{"formula": "Fe-doped polar orthorhombic ZrO2 (Pca2₁) with Fe on 18.8% of cation sites and charge-compensating vacancies on 4.69% of O sites", "case": "fully relaxed, one Zr26Fe6O61 special quasirandom structure (SQS), single-domain, x_1 along the long axis and x_3 along P, with P referenced to fluorite", "xc": "r2SCAN meta-GGA", "remark": "not checked against measurements", "piezoelectric coefficient e33 [C/m²]": -2.51, "piezoelectric coefficient e31 [C/m²]": -2.62, "piezoelectric coefficient e32 [C/m²]": -2.33, "piezoelectric coefficient e15 [C/m²]": -0.39, "piezoelectric coefficient e24 [C/m²]": 0.54}
{"formula": "6-atom W cluster on the bare, p(2×2)-reconstructed Si(100) surface with buckled dimers", "case": "lowest-energy structure found, unreacted with the surface", "xc": "HSE06+D3(BJ)//r2SCAN+rVV10", "remark": "the same calculation in r2SCAN+rVV10 missed its lab check; an atom lies within the surface; rests on an intact structure that is metastable against reacting with the surface; the program warned about an electronic state", "Eb = (E_slab + n E_atom − E_cluster/slab)/n [eV]": 6.47, "dissociation energy into adsorbed 4-atom and 2-atom clusters [eV]": 1.76}
{"formula": "bare Ru(0001) slab", "case": "reaction HfCpCl3 → C5H4Cl3Hf* + H* (by C-H scission; HfCpCl3 = trichloro(cyclopentadienyl)hafnium) at a full inhibitor layer of butanethiol (bound by BuSH → C4H9S* + ½ H2; 5.7 per nm²), less one molecule per cell,, supercell area of 1.57 nm²", "xc": "r2SCAN+rVV10", "remark": "an unconfirmed saddle", "net Bader charge of the reacting Ru atom at the TS [e]": 0.10, "net Bader charge of the reacting C atom at the TS [e]": -0.21, "net Bader charge of the reacting H atom at the TS [e]": -0.01}
{"formula": "CH2CNCH2* → CH2N* + CH2C* on Al-terminated θ-CuAl2(001)", "xc": "rev-vdW-DF2", "remark": "the barrier may be too low, as DFT didn't follow the whole path", "length of the breaking C-N bond in the transition state [Å]": 2.28, "imaginary frequency of the transition state (magnitude, rigid slab) [1/cm]": 112, "net atomic Bader charges summed over the adsorbate in the transition state [e]": -2.38, "ZPE difference between transition state and initial state [eV]": -0.12}